## monoclinic WRe$_3$B$_8$ [Cm, No. 8]
SCAN results
N(E) within ~0.4 eV of E$_F$: 0.240 states/eV per atom

## triclinic ordered Si$_{0.625}$Ge$_{0.375}$ [P1, No. 1]
GFN1-xTB (tight binding) results
N(E) within ~0.4 eV of E$_F$: 0.172 states/eV per atom
ΔE$_{mix}$ vs. Ia$\bar{3}$ Si and Ia$\bar{3}$ Ge: -79.20 meV per atom